SevenNet-0 (machine-learned potential) predicts that InYAl2N4 (P-42m) has a Hill shear modulus of 56.97 GPa, a Hill-averaged Young's modulus of 151.2 GPa, an elastic stiffness c11 of 192.4 GPa, an elastic stiffness c12 of 121.1 GPa, an elastic stiffness c13 of 120.1 GPa and an elastic stiffness c33 of 206.6 GPa.